{"formula": "gaseous As(iPr)Cl2", "case": "name: dichloro(isopropyl)arsine", "xc": "ωB97X-D3(BJ)", "center-to-ligand As-C separation [Å]": 1.961, "center-to-ligand As-Cl separation [Å]": 2.176, "C–As–Cl interatomic angle [degrees]": 98, "Cl–As–Cl angle [degrees]": 100}
{"formula": "gaseous AsEt⁻", "case": "doublet, anion of: ethylarsenic", "xc": "ωB97X-D3(BJ)", "center-to-ligand As-C separation [Å]": 2.004}
{"formula": "gaseous AsMe", "case": "name: methylarsenic", "xc": "ωB97X-D3(BJ)", "R_As–C [Å]": 1.959}